We ran r²SCAN+rVV10 on the reaction O-AlMe(OiPr)* + H2O → O-AlMe(OH)* + iPrOH (co-reactant's ligand exchange; following O-H* + AlMe2(OiPr) → O-AlMe(OiPr)* + CH4; the grafted Al is bonded to one O and one OH of the surface) on α-cristobalite SiO$_2$(101) with a single-silanol density of 4.9 nm⁻² (1.63 nm² surface cell) (remark: this method missed its lab check on barriers) and found that its energy barrier relative to the adsorbed reactants is 0.29 eV, its saddle-point energy relative to the reactant asymptote is -0.75 eV, its back-reaction barrier from the surface-bound products is 0.08 eV and its overall barrier for reaction and desorption, taken as the largest uphill energy difference from any earlier to any later state is 1.56 eV.

When an O atom (bonded to 2 Ga at 1.79 to 1.83 Å) in amorphous gallium-zinc oxide (2:1 Ga:Zn) (quenched structure 3, no defects) is calculated with HSE06 on r²SCAN geometries (remark: such values missed their lab check; a learned potential made the glass), the ¹⁷O C_Q is -5.80 MHz.

When a Si atom (bonded to 4 H, and to O of the surface) of intact adsorbed SiH4 on bare m-ZrO$_2$(-111) surface (coverage 0.75 × 10¹⁴ cm⁻²) is calculated with r²SCAN ΔSCF on r²SCAN+rVV10 geometries (remark: its lab check passed, but had no case like this; at best metastable, as a reacted form is lower), the Si 2p3/2 core-level binding energy (CLBE, from the surface's pre-adsorption vacuum level, aligned to one measured peak) is 105.56 eV.

We ran HSE06 ΔSCF on r²SCAN geometries on the B$_\text{Al}$-Hf$_\text{Al}$ associate in AlN (aluminum nitride) (charge +1, atom: N with 1 B at 1.69 Å, 2 Al at 1.94 to 1.95 Å and 1 Hf at 2.05 Å, 1.7 Å from the defect) (remark: such values missed their lab check) and found that its binding-energy shift of the N 1s photoemission peak from its position in the defect-free material is 0.75 eV.

When an ordered monolayer of the aminosilane C8H21NSi (O-H* + R-SiMe2(NMe2) → O-SiMe2R* + HNMe2, R = butyl) on hydroxylated α-Al2O3(1-102), with 4.1 terminal OH and 4.1 bridging OH per nm² is calculated with r²SCAN+rVV10 on rev-vdW-DF2 geometries (remark: this kind of calculation missed its lab check), the most favorable packing density by energy per molecule (2.05 or 2.74) is 2.05 molecules/nm².

We ran DFT-HSE06 on the C$_\text{O}$-Sc$_\text{Hf}$ associate in monoclinic HfO$_2$ [P2$_1$/c] (S = 1/2 center of charge +2 and roughly C1 symmetry, on the O site coordinated by 3 Hf at 2.08 Å on average) and found that its summed spin population Σρ(C) is 0.54 electrons, its summed spin population Σρ(Hf) is 0.17 electrons, its summed spin population Σρ(O) is 0.29 electrons and its summed spin population Σρ(Sc) is 0.00 electrons.

When F on C's site next to Mg on Si's site in 4H-SiC [P63mc] (4H polytype, charge -1, Cs symmetry) is calculated with PBEsol at r²SCAN's lattice, the F-Si bond distance at the defect site is 1.658 Å.

We ran DFT-r2SCAN on In-doped Σ5 (001) twist grain boundary in bcc Mo (on the most open Mo site of the GB, 1 solute/0.99 nm²) (remark: this method missed its lab check) and found that its E$_{seg}$ relative to a substitutional site in bulk Mo (negative if bound) is -0.75 eV.